We ran ωB97M-V//ωB97X-D3(BJ) on e + CClI → Cl + CI+ + 2e (dissociative ionization, gas phase) and found that its thermochemical threshold at 0 K is 12.01 eV.
We ran ωB97M-V//ωB97X-D3(BJ) on the gas-phase dissociative ionization e⁻ + SnMeCl → SnCl⁺ + CH3 + 2 e⁻ (remark: not checked against measurements) and found that its thermochemical threshold at 0 K is 9.53 eV.
When the gas-phase DEA reaction CHFBr2 + e⁻ → CFBr2 + H⁻ is calculated with ωB97M-V//ωB97X-D3(BJ) (remark: not checked against measurements), the thermochemical threshold at 0 K is 3.35 eV.
When the gas-phase dissociative electron attachment e⁻ + GeCl(NMe2) → Ge(NMe2) + Cl⁻ is calculated with r²SCAN-D4//ωB97X-D3(BJ) (remark: not checked against measurements), the thermochemical threshold at 0 K is 0.64 eV.
When the gas-phase ion-pair formation e⁻ + Ta(NEt)H3 → TaH3⁻ + NEt⁺ (rearranged) + e⁻ is calculated with r²SCAN-D4//ωB97X-D3(BJ) (remark: not checked against measurements), the thermochemical threshold at 0 K is 12.31 eV.
We ran B2GP-PLYP-D3(BJ)//ωB97X-D3(BJ) on the gas-phase dissociative ionization e⁻ + EtCp → C5H4 (SMILES [C]1C=CC=C1) + C2H5⁺ + 2 e⁻ (parent molecule: ethylcyclopentadienyl radical) (remark: not checked against measurements) and found that its thermochemical threshold at 0 K is 12.47 eV.
We ran ωB97M-V//ωB97X-D3(BJ) on the gas-phase dissociative electron attachment e⁻ + Pt(acac)2 → Pt(acac)⁻ + acac (acac: acetylacetonato) (remark: not checked against measurements) and found that its thermochemical threshold at 0 K is 3.65 eV.
When electron-impact ion-pair formation from gas-phase MoSF2 giving MoSF⁺ and F⁻ is calculated with r²SCAN-D4//ωB97X-D3(BJ) (remark: not checked against measurements), the thermochemical threshold at 0 K is 10.58 eV.